{"formula": "La2U2Se9", "sg": "Pmma, No. 51", "xc": "r2SCAN+rVV10", "sizes of spin moments (with spin-orbit coupling, U) [μB]": 1.78, "net spin moment (with spin-orbit coupling) [μB per formula unit]": 3.55}